DFT results

A neutral Ag-on-In antisite (next to 3 Ag and 6 In) in Au3Ag3In2 (space group P3m1) (32-atom cell, from the pure elements) was studied in HSE06 (remark: doubtful: it includes the strain energy of another functional's geometry), where its E_form equals -0.6 eV.